Calculated properties

r2SCAN predicts that YRuSi in Pnma has a Fermi velocity vF of 2.77 10⁵ m/s.
r2SCAN gives Y3Tc2Si3 in Cmcm a Fermi velocity vF of 2.68 10⁵ m/s.
r2SCAN predicts that La6RuPt in P21/m has a Fermi velocity vF of 2.03 10⁵ m/s.
r2SCAN predicts that Cu₂Pt₂KSb₂ in R3̄m, No. 166 has a Fermi velocity vF of 7.00 10⁵ m/s.
r2SCAN gives Sc5MgCoRu in Cm a Fermi velocity vF of 1.49 10⁵ m/s.
r2SCAN gives NiZr₅Sb₉ in P4/n, No. 85 a Fermi velocity vF of 4.36 10⁵ m/s.
r2SCAN gives PdTh in Pnma, No. 62 a Fermi velocity vF of 3.70 10⁵ m/s.
r2SCAN predicts that Rh₃Zr₅ in P6₃/mcm, No. 193 has a Fermi velocity vF of 2.60 10⁵ m/s.